First-principles data

With MACE-MPA-0 (machine-learned potential), we obtain for Nb8Pd (space group I4/mmm) an elastic constant C44 of 22.73 GPa, a Poisson's ratio (Hill average) of 0.411, a longitudinal speed of sound in a polycrystal of 5.032 km/s, a transverse speed of sound in a polycrystal of 1.952 km/s and an elastic Debye temperature of 252.0 K.
Calculations on ordered Hf0.25Zr0.75Sb0.5P0.5 (space group P3m1) with PET-OMat-S (machine-learned potential) yield an elastic constant C44 of 103.8 GPa, a Poisson's ratio (Hill average) of 0.252, a longitudinal speed of sound in a polycrystal of 5.284 km/s, a transverse speed of sound in a polycrystal of 3.042 km/s and an elastic Debye temperature of 363.2 K.
Calculations on ScZrIrAg (space group F-43m) with PBEsol yield an elastic constant C44 of 49.82 GPa, a Poisson's ratio (Hill average) of 0.390, a longitudinal speed of sound in a polycrystal of 4.423 km/s, a transverse speed of sound in a polycrystal of 1.878 km/s and an elastic Debye temperature of 241.4 K.
Calculations on WMo8 (space group I4/mmm) with PET-OMat-S (machine-learned potential) yield an elastic constant C44 of 98.84 GPa, a Poisson's ratio (Hill average) of 0.302, a longitudinal speed of sound in a polycrystal of 6.045 km/s, a transverse speed of sound in a polycrystal of 3.217 km/s and an elastic Debye temperature of 426.2 K.